{"compound": "WRu2Al", "space_group": "Fm-3m", "method": "GGA-PBE", "remark": "without LO-TO splitting", "highest Γ-point phonon frequency [cm^-1]": 302}
{"compound": "ferric chloride", "system": "free-standing 2D crystal", "method": "LDA", "remark": "not the ground state", "highest spin moment of any atom [μB]": 3.755}
{"compound": "TaNbVN3", "space_group": "#156", "system": "(0001) in-plane biaxial strain of +1.2%", "method": "GGA-PBE", "total energy per atom referenced to zero strain [meV/atom]": 6.414, "direction-averaged in-plane stress σ_ip (positive for tension) [GPa]": 8.356}
{"compound": "TaNbAs2O10", "space_group": "#6", "method": "GGA-PBEsol", "reciprocal of the direction-averaged inverse hole effective mass [m_0]": 1.875}